First-principles data

| Formula | Case | Theory | Remark | Infrared intensity (per cell, field normal to the surface) [km/mol] |
|---|---|---|---|---|
| bare (0001)-oriented Ru | band of the antisymmetric Ru-C stretch of CH2 bonded to three Ru (mixed with the twist of CH2 bonded to three Ru; the higher in wavenumber of 2 such; one mode per cell) at the reacting site after the step Me* → CH2* + H* (earlier: Me is adsorbed alone), 1.0 nm² supercell | DFT-PBEsol | not checked against measurements; the product may have lower forms | 0.0 |